Computed values

compound & case & theory & remark & diffusion cross section at 100 eV [Å²] & diffusion cross section at 300 eV [Å²] & diffusion cross section at 1000 eV [Å²] & diffusion cross section at 3000 eV [Å²] \\
\hline
cobalt–lead neutral-atom pair in isolation & lowest-energy state found, classical scattering from the repulsive branch, as a function of c.m. collision energy & scalar-relativistic r2SCAN & not checked against measurements & 4.73 & 3.01 & 1.68 & 0.931 \\
chlorine–cobalt neutral-atom pair in isolation & lowest-energy state found, classical scattering from the repulsive branch, as a function of c.m. collision energy & scalar-relativistic PBE0 & not checked against measurements & 2.93 & 1.77 & 0.933 & 0.441 \\
lithium–copper neutral-atom pair in isolation & lowest-energy state found, classical scattering from the repulsive branch, as a function of c.m. collision energy & scalar-relativistic LDA & not checked against measurements & 1.46 & 0.751 & 0.307 & 0.119 \\
an isolated pair of neutral Cr and Kr atoms & lowest electronic state found, classical scattering by the repulsive part of the potential, by centre-of-mass energy & scalar-relativistic r2SCAN & not checked against measurements & 4.06 & 2.45 & 1.28 & 0.626 \\
an isolated pair of neutral Li and C atoms & lowest electronic state found, classical scattering by the repulsive part of the potential, by centre-of-mass energy & scalar-relativistic LDA & not checked against measurements & 0.731 & 0.319 & 0.101 & 0.0259 \\
an isolated pair of neutral Ge and Re atoms & lowest electronic state found, classical scattering by the repulsive part of the potential, by centre-of-mass energy & scalar-relativistic PBE0 & not checked against measurements & 4.62 & 2.95 & 1.67 & 0.945 \\
oxygen–gold neutral-atom pair in isolation & lowest-energy state found, classical scattering from the repulsive branch, as a function of c.m. collision energy & scalar-relativistic MP2 & not checked against measurements & 2.99 & 1.85 & 0.973 & 0.473 \\